- monoclinic ZrO2 [P21/c], La on Zr's site next to N on O's site, charge +1, spin 1/2, on the O site with 3 Zr at a mean 2.09 Å, about C1 symmetry, nucleus: Zr with 6 O at 2.06 to 2.29 Å and 1 N at 2.31 Å, 2.31 Å from the atom with the most spin: HSE06 hybrid DFT (remark: the isotropic part is numerically unsure by about 3 MHz; the isotropic part lacks core polarization) zirconium-91 principal hyperfine coupling (smallest in magnitude) 9.14 MHz, intermediate-magnitude principal value of the ⁹¹Zr hyperfine tensor 9.24 MHz, largest-magnitude principal value of the ⁹¹Zr hyperfine tensor 11.2 MHz
- HfZrO<sub>4</sub> [Pc], complex formed by F incorporated on the O sublattice and Sr incorporated on the Hf sublattice, polar orthorhombic phase, Hf and Zr in alternate (001) planes, charge 0, spin 1/2, on the O site with 2 Hf and 1 Zr at a mean 2.11 Å, about C1 symmetry, nucleus: Zr with 7 O at 2.06 to 2.21 Å, 3.18 Å from the atom with the most spin: HSE06 hybrid DFT (remark: this charge is never the stable one; the defect's images may have set the spin's place; the isotropic part is numerically unsure by about 3 MHz; the isotropic part lacks core polarization) zirconium-91 principal hyperfine coupling (smallest in magnitude) 5.57 MHz, intermediate-magnitude principal value of the ⁹¹Zr hyperfine tensor 6.26 MHz, largest-magnitude principal value of the ⁹¹Zr hyperfine tensor 6.98 MHz